DFT results

fluorinated wurtzite ZnO(0001), with 5.6 bridging F per nm², surface Zn atom (bonded to 3 O and F; 1.2 Å below the adsorbate-free surface's top heavy atom; one of 4 alike) beside reacted acetic acid (split into C2H3O2 (on Zn) and H (on F)), adsorbate coverage of 0.92 per nm² / r²SCAN ΔSCF on r²SCAN+rVV10 geometries (remark: its lab check passed, but had no case like this; the slab has an unscreened polarization field; other products may be lower) / Zn 2p3/2 XPS shift due to final-state effects, measured from the substrate's own peak 0.39 eV